DFT results

PdPtOTe (space group Pmm2, #25) by PBEsol => formation enthalpy -0.18 eV per atom
cubic SrVO₃ (space group Pm-3m, #221), non-spin-polarized by PW91 (remark: doubtful: it includes the strain energy of another functional's geometry) => energy relative to the solution obtained from ferromagnetic initial spins 13.91 meV per V atom
In₂AlPSb₂ (space group I-4m2, #119) by PET-MAD-S 1.6 (machine-learned potential) => bulk modulus B0 51 GPa
cubic BaTiO₃ (space group Pm-3m, #221) by r2SCAN => unit cell dimension a 3.994 Å, crystallographic density Dx 6.077 g/cm³, mean nearest-neighbor separation 2.162 Å, minimum distance from Ti to its nearest neighbors 1.997 Å, longest Ti bond length in the first coordination shell 1.997 Å [expt.: a = 4 Å (cubic perovskite, high-temperature paraelectric phase), density = 6.02 g/cm³ (cubic)]
ZnSc2TiO6 (space group R3) by MACE-MPA-0 (machine-learned potential) => volume per atom 11.4 A^3/atom
LaZn₂AlAs (space group P4/nmm, #129) by PET-OMat-S (machine-learned potential) => lowest Γ-point phonon frequency excluding acoustic modes (imaginary reported as negative) 40.87 cm⁻¹
Mg₅ZnO₆ (space group P31m, #157), (10-10) in-plane biaxial strain of +2% by PBEsol => average electron effective mass 0.32 m₀
B2 CuZr by PBEsol (remark: doubtful) => largest on-site spin moment 0.108 μB